CrB-type niobium monoboride, dilute Ru dopant by r²SCAN => enthalpy of solution of Ru 0.76 eV, Ru solution enthalpy at saturation 1.01 eV, ΔV_rel(Ru) -3.8 Å3, solute–vacancy binding energy of ruthenium 0.96 eV
Ta4C2N [R-3m, rhombohedral], dilute Ru dopant by r²SCAN => enthalpy of solution of Ru 1.30 eV, Ru solution enthalpy at saturation 1.56 eV, ΔV_rel(Ru) -2.7 Å3
NbGe [P213, cubic], dilute Ru dopant by r²SCAN => enthalpy of solution of Ru -0.31 eV, Ru solution enthalpy at saturation 0.40 eV, ΔV_rel(Ru) -6.1 Å3